Computed values

| formula | symmetry | system | functional | remark | result |
|---|---|---|---|---|---|
| tetragonal strontium manganese tin oxide (Sr₂MnSnO₆) | I4/m | -2.4% isotropic strain within the (001) plane | LDA+U | - | total magnetic moment per atom 0.30 μ_B/atom |
| trigonal Re₃SnS₆Se₂ | P3m1 | - | rVV10 | - | softest optical mode frequency at q = 0 (negative if unstable) 13.78 cm⁻¹ |
| orthorhombic W-Mo-Ir-Rh compound WMoIrRh | Pmmm | - | DFT (r2SCAN) | - | mass density 16.25 g/cc; average nearest-neighbor distance 2.745 Å; a 3.877 Å; cell parameter along the b axis 3.888 Å; c 3.897 Å; mean Rh-site bond distance (CN = 12) 2.749 Å |
| cubic Mn-Co-Ga compound Mn₂CoGa | F4̄3m | - | SevenNet-l3i5 (machine-learned potential) | without LO-TO splitting | highest-frequency Γ mode without LO–TO splitting 217 cm⁻¹ |
| rhombohedral Ga₃AlN₂As₂ | R3m | - | DFT (LDA) | doubtful: it includes the strain energy of another functional's geometry | E_f -0.27 eV/atom |
| KGeNO | Pmmn | - | hybrid DFT (HSE06) | without LO-TO splitting | highest-frequency Γ mode without LO–TO splitting 719 cm⁻¹ |
| Hg3Zn3Se2S2Te2 | Cm | - | r2SCAN+D3(BJ) | - | hole effective mass m_h* harmonically averaged over directions 0.145 m_e; energy relative to the composition-weighted average of Hg₃Zn₃Se₄Te₂ and Hg₃Zn₃S₄Te₂ in their Cm forms -6.916 meV atom⁻¹ |
| tetragonal calcium gold gallium germanide (CaAu₂GaGe) | I4mm | lattice fixed to that of CaRh₂GaGe | SG4 | - | theoretical energy band gap 0.00 eV |
| rhombohedral LuScB₂O₆ | R3̄ | - | DFT (r2SCAN) | - | bulk elastic modulus 167 GPa |
| orthorhombic ordered Sn₀.₂₅Si₀.₇₅ | Cmcm | -2% isotropic strain within the (001) plane | LAK | - | electronic density of states near the Fermi level (within about 0.2 eV) 0.056 states/eV per atom |
| tetragonal Cu-Ni-Zn compound CuNiZn₂ | P4/mmm | - | r2SCAN+rVV10 | - | average volume per atom 11.9 Å^3/atom |
| cubic Ni₂SiO₄ (nickel(II) orthosilicate) | Fd3̄m | -0.8% isotropic strain within the (110) plane | Hartree-Fock | - | softest optical mode frequency at q = 0 (negative if unstable) 163.6 cm⁻¹ |